When the reaction HfCpCl3 → C5H4Cl3Hf* + H* (by C-H scission; HfCpCl3 = trichloro(cyclopentadienyl)hafnium) on bare platinum(111) (1.07 nm² supercell) is calculated with r2SCAN+rVV10 (remark: this method missed its lab check on barriers; its electronic state is in doubt), the E$_a$ from the adsorbed state is 0.71 eV and the energy of the transition state with respect to the separated reactants is -1.28 eV.
When tetrakis(dimethylamido)hafnium adsorbed on a full inhibitor layer of butylphosphonic acid (bound by BuPO3H2 + OH* → PC4H10O3* + H2O; 5.6 per nm²), less one molecule per cell, on model native oxide of Cu: Cu$_2$O(100), bridging OH coverage 5.6 per nm² (1.43 nm² supercell) is calculated with r2SCAN+rVV10 (remark: the reference layer relaxed to a lower form), the nearest molecule-to-inhibitor H-H distance is 2.10 angstrom, the elevation of the precursor's Hf above the highest non-hydrogen atom of the undisturbed layer is 2.3 angstrom and the net molecular charge in the adsorbed state (Bader partitioning) is 0.02 e.
We ran DD-r2SCAN on As on N's site next to a vacancy of N in wurtzite GaN (space group P63mc) (in its lowest form at each charge) (remark: not checked against measurements) and found that its acceptor level (0/−1) above E$_v$ is 3.12 eV, its linear pressure coefficient of ε(0/-1) − E$_{VBM}$ is 5 meV/GPa and its pressure coefficient of the depth of the (0/-1) charge transition level below the conduction band edge is 33 meV/GPa.
When CH$_2$CNH(ads) → CH$_2$CN(ads) + H(ads) on NiSi(111) with mixed Ni/Si termination is calculated with optB88-vdW//rev-vdW-DF2 (remark: not checked against measurements), the surface reaction energy ΔE, each adsorbate in its own cell is -0.27 eV.
We ran r2SCAN+rVV10 on the band of the antisymmetric deformation of CH3 bonded to Si (2 modes per cell) at the reacting site after the step SiH3CH3(g) → SiH2CH3* + H* (at neighbouring atoms of two dimers in one row (bare Ge and bare Ge)) on (2×1) reconstruction of clean Si(001) (cell area 2.4 nm²) (remark: not checked against measurements; this method's intensities are noisy on Si and Ge, and weak ones by twofold or more; the product may have lower forms) and found that its infrared intensity per cell for polarization perpendicular to the surface is 0.0 km/mol.
When As$_{Ga}$ in α-gallium oxide (space group R$\bar{3}$c) (defect charge +2, conc. 1E20 cm-3, w/o free-carrier scattering, directional avg.) is calculated with PBEsol (partly with r2SCAN force constants) + T-matrix and Boltzmann transport (remark: the same calculation in r2SCAN missed its lab check on dopants that give free carriers; the defect's scattering is probably a little low), the relative decrease in lattice thermal conductivity κ$_L$ at 300 K is 5.4 % and the 300 K thermal resistivity rise due to defects is 3.8 m K/kW.
When Al_2 adsorbed on a 2D h-BN monolayer (no chemical reaction with the support) is calculated with DFT-PBEsol (remark: the same calculation in r2SCAN+rVV10 missed its lab check), the energy of the heaped or upright form less the flat-lying form is 0.26 eV.
We ran r2SCAN+rVV10 on a 6-atom Ir cluster on α-cristobalite SiO2(101) with 2.4 OSiMe3 and 2.4 OH per nm² (lowest form found, unreacted with the surface) (remark: this method missed its lab check; may include a change of the surface itself; an atom lies within the surface; rests on an intact structure that is metastable against reacting with the surface) and found that its binding energy per atom relative to isolated adatoms (positive = bound) is 2.51 eV, its E_(N−1) + E$_1$ − E$_N$ (adsorbed clusters and isolated adatom) is 3.91 eV, its formation energy per atom with respect to bulk metal is 3.22 eV, its average energy per atom needed to remove all atoms of the cluster from the surface to vacuum as free atoms is 4.36 eV, its fragmentation energy into adsorbed clusters of 4 and 2 atoms is 4.78 eV and its fragmentation energy into adsorbed clusters of 3 and 3 atoms is 4.26 eV.